First-principles data

According to DFT (r2SCAN), monoclinic Li₂BaP₂O₇ (space group No. 15) has an electron effective mass of 0.54 m_e.
According to DFT (r2SCAN), cubic gadolinium hafnate (Gd₂Hf₂O₇) (space group No. 227) has an electron effective mass of 0.75 m_e.
At the r2SCAN+rVV10 level, rhombohedral Na₄Dy₃ScTe₈ (space group No. 166) shows an electron effective mass of 0.62 m_e.
According to r2SCAN+U+rVV10, rhombohedral CsMnICl₂ (space group No. 166) has an electron effective mass of 3.20 m_e.
At the r2SCAN+rVV10 level, triclinic C₁₂H₁₂BrPS (space group No. 2) shows an electron effective mass of 7.00 m_e.
According to r2SCAN+rVV10, monoclinic In₂NbBr₄Cl₂ (space group No. 12) has an electron effective mass of 2.20 m_e.
At the r2SCAN+U+rVV10 level, C9H10CoO9 (space group P-1) shows an electron effective mass of 3.30 m_e.
At the r2SCAN+rVV10 level, cubic Fr₂NaYCl₆ (space group No. 225) shows an electron effective mass of 1.90 m_e.
At the r2SCAN+rVV10 level, trigonal Ce₂H₂I₃Cl (space group No. 156) shows an electron effective mass of 50.00 m_e.
At the DFT (r2SCAN) level, orthorhombic Mg₂AlTaN₄ (space group No. 31) shows an electron effective mass of 1.10 m_e.
At the DFT (r2SCAN) level, orthorhombic Li₂ZrSe₂S (space group No. 71) shows an electron effective mass of 0.49 m_e.
According to r2SCAN+rVV10, CsBiSeS (space group R3m) has an electron effective mass of 0.25 m_e.
At the r2SCAN+rVV10 level, Rb2TaBr6 (space group Fm-3m) shows an electron effective mass of 1.70 m_e.
According to r2SCAN+rVV10, MgAsS3 (space group C2/m) has an electron effective mass of 0.66 m_e.
At the r2SCAN+U level, Mg30ZnCrO32 (space group P4/mmm) shows an electron effective mass of 3.80 m_e.
According to DFT (r2SCAN), monoclinic neodymium sulphate (Nd₂(SO₄)₃) (space group No. 15) has an electron effective mass of 2.30 m_e.